DFT results

Y3RhSi3 (C2/m), (20-1) surface, ending in Y over YSi | r²SCAN | surface formation energy 1.09 J/m2
Nb2GeSiSb2 (P-4m2), (100) surface, ending in half a plane of NbGeSb over NbSiSb | r²SCAN | surface formation energy 1.66 J/m2
Sn3Zr5P (P63/mcm), (0001) slab, half a plane of Zr2P termination above Zr3Sn3 | r²SCAN | surface formation energy 1.64 J/m2
Al3Pt5 (Pbam), (010) slab, Pt termination above Al | r²SCAN | surface formation energy 1.83 J/m2
PbBa (Cmcm), (001) slab, half a plane of PbBa termination above PbBa | r²SCAN | surface formation energy 0.56 J/m2
low-barium disilicate, (210) slab, half a plane of O termination above O and Ba | r²SCAN | surface formation energy 1.41 J/m2
SnNi2Sc2 (P4/mbm), (201) slab, Ni termination above Sc | r²SCAN | surface formation energy 1.34 J/m2
schafarzikite-type NiSb2O4, (100) slab, SbO2 (out of Sb2O2) termination above Sb (out of Sb2O2) and O | r²SCAN+U | surface formation energy 0.49 J/m2
C12H8Hg2I4N6 (P-1), (11-1) slab, H (out of CH3) termination above CH2 (out of CH3) and 2 C | r²SCAN+rVV10 | surface formation energy 0.15 J/m2
Ni2CaAs2 (I4/mmm), (101) slab, As termination above Ni | r²SCAN | surface formation energy 0.96 J/m2
Ba9Ge4O (I4/m), (110) slab, Ba termination above Ge | r²SCAN | surface formation energy 0.51 J/m2
A15 trivanadium silicide (Pm-3n), (111) slab, half a plane of V termination above Si | r²SCAN | surface formation energy 2.62 J/m2
Zr2Ag (I4/mmm), (103) surface, ending in Zr2Ag over Zr2Ag | r²SCAN | surface formation energy 1.62 J/m2
EuLiSb (Pnma), (101) slab, Li termination above Sb | r²SCAN+rVV10 | surface formation energy 0.89 J/m2
GaAuO2 (R-3m), (01-15) slab, half a plane of Au termination above O | r²SCAN | surface formation energy 1.15 J/m2
CoBi3 (P21/c), (001) surface, ending in Bi over Bi and CoBi | r²SCAN+rVV10 | surface formation energy 0.38 J/m2